compound, space group, system, theory, result, experimental value
tetragonal Br5 I1 Mo1 Tl2, "I4mm, no. 107", -, mBEEF, average DOS within approximately ±0.2 eV of the Fermi level 0.249 states/eV per atom; degree of spin polarisation around E_F 99.99 %; maximum spin magnetic moment on a single atom 1.782 Bohr magnetons, -
RuAsS, P21, -, HSE06, computed band gap 1.81 eV, "RuAsS (arsenopyrite type, P21/c): optical gap 1.2 eV (298 K, approximate, diffuse reflectance)"
orthorhombic As1 Hf2 Mg2 Sb1, "Cmcm, no. 63", under biaxial strain of +0.5% in the (001) plane, r2SCAN, a-axis length 6.021 angstrom; b 14.50 angstrom; c-axis length 5.975 angstrom; density ρ 7.670 g cm⁻³; average nearest-neighbor distance ⟨d_NN⟩ 2.835 angstrom; min. Mg–1NN distance 2.803 angstrom, -
NaTaO3, Pm-3m, on the lattice of NaUO3, TASK, computed band gap 2.67 eV, unstrained NaTaO3 (perovskite): band gap 4.0 eV (approximate value)